DFT results

## La₂Rh₄AuAs₃ (space group P4̄m2)
r²SCAN results
density of states within about 0.4 eV of the Fermi level: 0.550 states/eV per atom